Simulation summary

Task: estimate the DFT-r2SCAN result for CrMn2Co (P4/mmm).
Answer: permittivity at 633 nm (ε1) 9.9 and permittivity at 633 nm (ε2) 22